ZrTiCo2 (space group Fm-3m, #225); EAM (force field); G_VRH: 36.42 GPa; VRH-averaged elastic modulus E: 100.3 GPa; C11: 150.4 GPa; C12: 130.2 GPa; C44: 79.33 GPa; Poisson's ratio (Voigt–Reuss–Hill average): 0.378